DFT results

compound; symmetry; system; theory; remark; result
zircon ErVO4; -; (101)-oriented surface, Er termination above 2 O, from the bulk band edges; HSE06; 4f levels left out; ionization potential 6.87 eV
Si2N2O; Cmc21; B on Si's site next to F on O's site; HSE06; "B_Si–F_O(-2) is lower with its parts further apart; the host may rearrange around B_Si–F_O(-2); shallow levels aren't counted"; lowest stable net charge -2 e